Within r²SCAN+rVV10, tetragonal KRhP in P4/nmm, #129 is found to have a ħω_p (intraband, unscreened) of 3.04 eV, an unscreened plasma energy (minimum over polarisation directions) of 0.81 eV, a lowest bulk plasmon energy of 5.91 eV, a solar absorptance of an opaque sample of 61 %, a visible light transmittance of a 10 nm film of 56 % and a width of the hyperbolic frequency range of 0.35 eV.
Within r²SCAN, hexagonal ordered Ba₀.₅Ca₀.₅Au₂ in P6/mmm, #191 is found to have a ħω_p (intraband, unscreened) of 4.54 eV, an unscreened plasma energy (minimum over polarisation directions) of 3.09 eV, a lowest bulk plasmon energy of 7.65 eV, a −ε1/ε2 at 633 nm of 0.08, a solar absorptance of an opaque sample of 47 % and a visible light transmittance of a 10 nm film of 39 %.
tetragonal Ca₃Cu₂Zn in P4/mmm, #123 was studied in r²SCAN, where its ħω_p (intraband, unscreened) equals 6.03 eV, its lowest bulk plasmon energy equals 11.12 eV, its −ε1/ε2 at 633 nm equals 0.86, its solar absorptance of an opaque sample equals 31 %, its visible light transmittance of a 10 nm film equals 52 % and its width of the hyperbolic frequency range equals 0.00 eV.
tetragonal Fe₄Pt in I4/m, #87 was studied in r²SCAN, where its ħω_p (intraband, unscreened) equals 5.87 eV, its unscreened plasma energy (minimum over polarisation directions) equals 5.57 eV, its −ε1/ε2 at 633 nm equals 0.38, its solar absorptance of an opaque sample equals 35 %, its visible light transmittance of a 10 nm film equals 25 % and its average interband ε₂ between 800 and 2500 nm equals 40.
Ca2Ni6P5 in I4/mmm was studied in r²SCAN, where its ħω_p (intraband, unscreened) equals 4.08 eV, its unscreened plasma energy (minimum over polarisation directions) equals 3.16 eV, its lowest bulk plasmon energy equals 19.00 eV, its solar absorptance of an opaque sample equals 46 %, its visible light transmittance of a 10 nm film equals 39 % and its width of the hyperbolic frequency range equals 0.00 eV.
Within r²SCAN, tetragonal YTa₂Ga₄ in I4/mmm, #139 is found to have a ħω_p (intraband, unscreened) of 3.74 eV, an unscreened plasma energy (minimum over polarisation directions) of 3.48 eV, a lowest bulk plasmon energy of 16.91 eV, a solar absorptance of an opaque sample of 47 %, a visible light transmittance of a 10 nm film of 25 % and a width of the hyperbolic frequency range of 0.00 eV.
tetragonal Sr₂AgGa₃Sn₄ in P4̄m2, #115 was studied in r²SCAN, where its ħω_p (intraband, unscreened) equals 4.95 eV, its unscreened plasma energy (minimum over polarisation directions) equals 1.65 eV, its lowest bulk plasmon energy equals 12.13 eV, its solar absorptance of an opaque sample equals 38 %, its visible light transmittance of a 10 nm film equals 17 % and its width of the hyperbolic frequency range equals 0.33 eV.
V3S2 in I4/mmm was studied in r²SCAN+rVV10, where its ħω_p (intraband, unscreened) equals 3.28 eV, its unscreened plasma energy (minimum over polarisation directions) equals 1.13 eV, its lowest bulk plasmon energy equals 22.23 eV, its solar absorptance of an opaque sample equals 49 %, its visible light transmittance of a 10 nm film equals 29 % and its width of the hyperbolic frequency range equals 0.11 eV.